Computed values

| compound | symmetry | system | theory | remark | result |
|---|---|---|---|---|---|
| Al$_{2}$TaPO$_{8}$ | P2, No. 3 | - | PBEsol | - | V/N 9.0 Å^3/atom |
| La$_{2}$RuMnO$_{6}$ | Fm-3m, No. 225 | - | PBE | - | net magnetization 0.39 μ_B/atom |
| TiCo$_{2}$Ta | P4/mmm, No. 123 | - | PBEsol | not the ground state | V/N 13.3 Å^3/atom |
| InAlSe$_{3}$ | P6$_{3}$/mmc, No. 194 | at the lattice parameters of InAlS$_{3}$ | PBE | - | ⟨d$_{NN}$⟩ 2.438 Å; average distance from the Se site to its first coordination shell 2.538 Å |
| W$_{2}$Mo$_{2}$S$_{7}$Te | P3m1, No. 156 | - | GFN1-xTB (tight binding) | - | theoretical lowest direct bandgap 0.724 eV |
| TaSi$_{2}$ | P6/mmm, No. 191 | - | r²SCAN | doubtful | DOS within ~0.2 eV of E$_{F}$ 0.378 states/eV per atom; average band velocity magnitude at E$_{F}$ 9.505 10⁵ m/s |
| NbMoGe2Si2 | F222 | -2.25% uniaxial strain along [100], other dimensions held | r²SCAN | - | ⟨d$_{NN}$⟩ 2.545 Å; d$_{min}$(Si–first shell) 2.521 Å; maximum first-shell bond length around silicon 3.279 Å |
| Pb$_{2}$ZrTiO$_{6}$ | R3m, No. 160 | - | GW (G0W0@PBE) | - | theoretical band gap 3.89 eV |
| NaLiMn$_{4}$S$_{8}$ | F-43m, No. 216 | - | PBE | doubtful: it includes the strain energy of another functional's geometry | formation enthalpy -0.67 eV/atom |
| ordered GaTe$_{0.25}$Se$_{0.75}$ | P3m1, No. 156 | [11-20] axis strained uniaxially by +2.25% | rVV10 | - | V/N 27.5 Å^3/atom |
| Hg3ZnTe4 | Cmmm | - | PET-MAD-S 1.6 (machine-learned potential) | without LO-TO splitting | top zone-centre optical mode 184 cm^-1 |
| LiAg$_{2}$H$_{6}$ | P321, No. 150 | - | SevenNet-0 (machine-learned potential) | doubtful: it relaxed to a cell whose proportions differ from the given one's by over 8%; without LO-TO splitting | top zone-centre optical mode 2036 cm^-1 |
| CsSnBr$_{2}$I | Amm2, No. 38 | - | PET-MAD-S 1.6 (machine-learned potential) | - | formation enthalpy -1.38 eV/atom |
| Ga$_{3}$PAsSb | Imm2, No. 44 | - | PBE | doubtful: the gap is so narrow that the bands may be crossed or inverted | theoretical band gap 0.05 eV |
| PbAl$_{2}$HfO$_{6}$ | P4/mmm, No. 123 | - | GW (G0W0@PBE) | - | theoretical band gap 3.34 eV |
| CuCd3 | Pm-3m | - | PBE | - | DOS within ~0.2 eV of E$_{F}$ 0.340 states/eV per atom; average band velocity magnitude at E$_{F}$ 11.99 10⁵ m/s; G$_{Hill}$ 10.62 GPa; aggregate Young's modulus Y (VRH) 30.18 GPa; C$_{11}$ 80.09 GPa; C$_{12}$ 54.97 GPa |